First-principles data

1. LaCrO4 [P21/c]: r²SCAN+U bulk modulus B 106 GPa
2. FeGeSi30 [P1]: r²SCAN bulk modulus B 96 GPa
3. Cu2ZnSnTeSe3 [Cm]: r²SCAN bulk modulus B 60 GPa
4. TiGe2O6 [P4_2/mnm]: r²SCAN+U+rVV10 bulk modulus B 252 GPa
5. NaBiSe2 [R-3m]: r²SCAN+rVV10 bulk modulus B 41 GPa
6. BaLa2Sc2O7 [P42/mnm]: r²SCAN bulk modulus B 142 GPa
7. CaGa2Sb2O7 [R32]: r²SCAN bulk modulus B 61 GPa
8. Fe-langasite Ba3Fe3SbSi2O14: r²SCAN+U bulk modulus B 98 GPa